MoIr (Pnma, #62), -3% uniaxial strain parallel to [001] / r²SCAN / calculated band gap: 0.00 eV; vs experimental value: unstrained MoIr (Pmma): band gap 0 eV (a metal, no gap)
BaTeF6 (C2, #5) / PBEsol / elastic Debye temperature: 213.6 K
SrPbW2S8 (I-4) / PBE0 / calculated smallest direct gap: 2.649 eV
Co6ZnGe (P4/mmm, #123), FM / r²SCAN / magnetic moment: 1.22 μB per atom